Simulation summary

Within HSE06 ΔSCF on r2SCAN geometries, the B–B complex (B_{N}–B_{N}) in hexagonal boron nitride (at the measured lattice, charge 0, atom: B with 4 B at 1.53 to 1.75 Å, part of the defect) (remark: such values missed their lab check, which had only other elements) is found to have a ΔE_B(B 1s) relative to the perfect crystal of -3.25 eV.